## HgGeCl6, nanosheet
HSE06@PBE results
electron affinity (EA): 4.6 eV